Calculated properties

We ran PET-MAD-S 1.6 (machine-learned potential) on tetragonal Cu4Sn in I4/m (+1.6% equibiaxial strain in (001), other strain components zero) and found that its minimum optical phonon frequency ω_min at the Γ point (imaginary modes negative) is 91.14 cm-1. We ran PET-OMat-S+D3(BJ) (machine-learned potential) on SbO2F in Cc and found that its minimum optical phonon frequency ω_min at the Γ point (imaginary modes negative) is 161.1 cm-1. We ran DFT-r2SCAN on rhombohedral Sc2S3 (scandium sesquisulfide) in R-3c (+1.6% equibiaxial strain in (11-20), other strain components zero) and found that its minimum optical phonon frequency ω_min at the Γ point (imaginary modes negative) is 123.4 cm-1, its orientationally averaged electronic relative permittivity εr,∞ is 7.328 and its static refractive index n(0) averaged over directions is 2.707. When Ge5SiN8 in F-43m (+1.5% biaxial strain in the (111) plane) is calculated with DFT-r2SCAN, the minimum optical phonon frequency ω_min at the Γ point (imaginary modes negative) is 144.1 cm-1, the κl,avg (300 K) is 35.48 W/(m K), the κL (⊥ c, 300 K) is 34.64 W/(m K), the c-axis component of the lattice thermal conductivity tensor at 300 K is 37.15 W/(m K) and the mean κ_lat of the monoisotopic crystal at T = 300 K is 37.23 W/(m K). We ran DFT-PBEsol on Ti4BN3 in Pm-3m and found that its minimum optical phonon frequency ω_min at the Γ point (imaginary modes negative) is 274.1 cm-1, its dimensionless electron–phonon coupling λel-ph is 0.557 and its conduction-electron mean free path at 300 K is 6.258 nm. We ran DFT-PBEsol on monoclinic ordered In0.2Al0.8Sb0.8P0.2 in Cm and found that its minimum optical phonon frequency ω_min at the Γ point (imaginary modes negative) is 40.14 cm-1. When Cd6Se2Te3S in C2 is calculated with DFT-PBEsol, the minimum optical phonon frequency ω_min at the Γ point (imaginary modes negative) is -35.83 cm-1. We ran MACE-MPA-0 (machine-learned potential) on MgHg3ZnTe5 in R3m and found that its minimum optical phonon frequency ω_min at the Γ point (imaginary modes negative) is 18.98 cm-1. We ran SevenNet-l3i5 (machine-learned potential) on trigonal LaYCN2O2 in P3m1 and found that its minimum optical phonon frequency ω_min at the Γ point (imaginary modes negative) is 102.7 cm-1. We ran PET-OMAD-S+D3(BJ) (machine-learned potential) on Cs2SrF4 in I4/mmm (-1% biaxial strain in the (001) plane) and found that its minimum optical phonon frequency ω_min at the Γ point (imaginary modes negative) is 31.55 cm-1. We ran DFT (LDA) on triclinic CdSc2SeTe3 in P1 and found that its minimum optical phonon frequency ω_min at the Γ point (imaginary modes negative) is 38.09 cm-1. When hexagonal BN (boron nitride) in P-6m2 (uniaxial strain ε = +0.5% along [0001]) is calculated with rVV10, the minimum optical phonon frequency ω_min at the Γ point (imaginary modes negative) is 45.83 cm-1.